Simulation summary

hydroxylated (0001) surface of wurtzite ZnO with 5.6 bridging OH groups per nm², surface Zn atom (bonded to 4 O; 1.3 Å below the adsorbate-free surface's top heavy atom; one of 3 alike) beside intact adsorbed SiH2I2, coverage 0.92 per nm² by r2SCAN on r2SCAN+rVV10 geometries (remark: the slab has an unscreened polarization field; at best metastable, as a reacted form is lower; a bond of the surface opens) → net Bader charge of the zinc atom in the ground state 1.29 e, QTAIM charge of Zn in the presence of the core hole, including the hole's charge 1.85 e, range of initial-state Zn 2p3/2 core-level shifts among like atoms (max − min) 0.14 eV